Simulation summary

h-BN (P63/mmc), B on N's site next to O on N's site, at the measured lattice, charge -1 by DFT (r2SCAN) (remark: such values missed their lab check, which had only other elements) -> B 1s initial-state CLS (binding-energy scale, perfect-crystal reference) of one atom at a distance of 0.8 Å from the defect centre -1.42 eV, B 1s initial-state CLS (binding-energy scale, perfect-crystal reference) of one atom at a distance of 1.3 Å from the defect centre -6.69 eV, initial-state ΔEB(B 1s), defective minus perfect crystal, for a single atom 2.0 Å from the defect centre (lower signed value of 2 site types there) -2.41 eV, initial-state B 1s core-level binding energy shift relative to the pristine crystal for an atom 2.0 Å from the defect center (higher value of 2 inequivalent site types at that distance) 0.71 eV, initial-state B 1s core-level shift (CLS, binding-energy scale) from the perfect lattice for one atom in the shell 2.7 Å from the defect center, ranked 3rd of the shell's 3 site classes by decreasing value -2.50 eV, B 1s BE(defective) − BE(pristine), initial state only, single atom, 2nd highest value of 3 kinds of site at 2.7 Å from the defect centre -1.51 eV